Calculated properties

Compound, Symmetry, Case, Method, Remark, Result
Mg3 Pt1 Si2 Y3(10-10) slab, "P-62m, No. 189", 6.2 Å thin film, DFT-HSE06, -, density of states within about 0.2 eV of the Fermi level 0.296 states/eV per atom
Ir5 Ru4(110) slab, "I4/mmm, No. 139", 11.4 Å thin film, r2SCAN+SOC, -, density of states within about 0.2 eV of the Fermi level 1.136 states/eV per atom
Cr1 Rh2, "P6_3/mmc, No. 194", -, GAM, -, density of states within about 0.2 eV of the Fermi level 0.860 states/eV per atom
Cu2 Ga2 La1 Mg1(11-20) slab, "P-3m1, No. 164", 8.5 Å thin film, HISS, -, density of states within about 0.2 eV of the Fermi level 0.583 states/eV per atom
Sr2Cu, I4/mcm, "(101) surface, 12.9 Å film", DFT-PBEsol, -, density of states within about 0.2 eV of the Fermi level 0.742 states/eV per atom
Cu5Zn2Al, I4/mmm, -, DFT (LDA), -, density of states within about 0.2 eV of the Fermi level 0.270 states/eV per atom
V1 W8(110) slab, "I4/mmm, No. 139", 6.6 Å thin film, DFT-r2SCAN, -, density of states within about 0.2 eV of the Fermi level 0.847 states/eV per atom
elemental manganese (Mn), "R-3m, No. 166", "(0001) surface plane, 9.9 Å thin film", optPBE-vdW, -, density of states within about 0.2 eV of the Fermi level 1.324 states/eV per atom
TaW5Mo4, P4/mmm, "(110) surface, 8.9 Å film", rev-vdW-DF2, -, density of states within about 0.2 eV of the Fermi level 0.819 states/eV per atom
Cu1 Ni5(110) slab, "P4/mmm, No. 123", 5.2 Å thin film, DFT-HSE06, "doubtful: the cells may be in different spin or electronic states, so their differences needn't come from the stated change", density of states within about 0.2 eV of the Fermi level 0.164 states/eV per atom; spin polarisation near the Fermi level 22.56 %; largest spin moment on one atom 1.019 μB
Fe1 Hf4 Pt1(101) slab, "P4/mcc, No. 124", 4.2 Å thin film, DFT-HSE06, -, density of states within about 0.2 eV of the Fermi level 0.793 states/eV per atom
FeCoPBr, Pmm2, -, r2SCAN+rVV10, -, density of states within about 0.2 eV of the Fermi level 0.639 states/eV per atom; mean Fermi velocity 2.408 10⁵ m/s
Hf2 N3 Ti1(100) slab, "P2_1/m, No. 11", 16.2 Å thin film, DFT-HSE06, -, density of states within about 0.2 eV of the Fermi level 0.289 states/eV per atom
Hf2 Ni1 Zr1(110) slab, "P4/mmm, No. 123", 11.2 Å thin film, DFT (LDA), -, density of states within about 0.2 eV of the Fermi level 0.989 states/eV per atom
La5 Pt1 Zn4, "P4/mmm, No. 123", -, DFT-HSE06, -, density of states within about 0.2 eV of the Fermi level 0.744 states/eV per atom
Sc6FeSe2, P-62m, -, HISS, -, density of states within about 0.2 eV of the Fermi level 0.656 states/eV per atom
B3 Ir1(11-20) slab, "P-6m2, No. 187", 8.7 Å thin film, DFT-r2SCAN, -, density of states within about 0.2 eV of the Fermi level 0.385 states/eV per atom
Cu1 In1 Sn1, "P4_2/mmc, No. 131", -, DFT-HSE06, -, density of states within about 0.2 eV of the Fermi level 0.301 states/eV per atom
Au1 In1 Zr1(11-20) slab, "P6_3/mmc, No. 194", 4.8 Å thin film, DFT-HSE06, -, density of states within about 0.2 eV of the Fermi level 0.834 states/eV per atom
Ba3 La1 O4(110) slab, "Pmn2_1, No. 31", 11.5 Å thin film, optPBE-vdW, -, density of states within about 0.2 eV of the Fermi level 0.395 states/eV per atom
α-ruthenium triiodide, "R-3, No. 148", -, optB88-vdW, -, density of states within about 0.2 eV of the Fermi level 1.376 states/eV per atom
HfNbTi2C4, Cm, "(010) surface, 6.3 Å film", DFT-PBEsol, -, density of states within about 0.2 eV of the Fermi level 0.458 states/eV per atom
Cr1 Pd3 Ti4(110) slab, "P4/mmm, No. 123", 10.3 Å thin film, GAM, -, density of states within about 0.2 eV of the Fermi level 1.179 states/eV per atom; spin polarisation near the Fermi level -11.67 %; largest spin moment on one atom 2.293 μB
CoGa2Al6, Immm, "(001) surface, 12.4 Å film", DFT-r2SCAN, -, density of states within about 0.2 eV of the Fermi level 0.379 states/eV per atom